{"formula": "amorphous Si3N4 with surface densities of 4.3 NH2 and 4.3 NH per nm²", "case": "reaction N-H* + MoO2Cl2 → N-MoO2Cl* + HCl at a full inhibitor layer of 1,2,4-triazole (bound by triazole + NH2* → C2H2N3* + NH3; 3.4 per nm²), in-plane cell area 1.16 nm², pressure of the gas 10 Pa", "xc": "transition-state theory on rev-vdW-DF2//r²SCAN+rVV10", "remark": "not checked against measurements; its edge-sharing tetrahedra may be unusually reactive; one patch of a glass that a learned potential made; the slab has a lower form; with estimated vibrations", "activation energy of the reaction from the adsorbed state, from the local Arrhenius slope at 400 °C [eV]": 1.69, "log10 of the surface reaction rate constant relative to the adsorbed state, k in s⁻¹, T = 400 °C": 0.5, "log10 of the reaction probability at 400 °C": -9.1}
{"formula": "pristine W(110)", "case": "reaction HfCp(NMe2)3 → C11H22HfN3* + H* (by C-H scission; HfCp(NMe2)3 = (cyclopentadienyl)tris(dimethylamido)hafnium) at a full inhibitor layer of 1,2,4-triazole (bound by triazole → C2H3N3*; 2.7 per nm²), in-plane cell area 1.48 nm², pressure of the gas 10 Pa", "xc": "transition-state theory on optB88-vdW//r²SCAN+rVV10", "remark": "not checked against measurements; with estimated vibrations", "activation energy of the reaction from the adsorbed state, from the local Arrhenius slope at 250 °C [eV]": 0.76, "log10 of the surface reaction rate constant relative to the adsorbed state, k in s⁻¹, T = 250 °C": 0.9, "log10 of the reaction probability at 250 °C": -6.1}